Computed values

Within r2SCAN+SOC, B_i^× in Y2Ir4GeSi3 [P-4m2] (30-atom supercell, referenced to the pure elements) (remark: doubtful: it includes the strain energy of another functional's geometry) is found to have a defect formation energy of 1.42 eV. Within PET-OMat-S (machine-learned potential), Ca2Mn3NiAs4 [P-4m2] is found to have a volume of 17.9 Å^3/atom.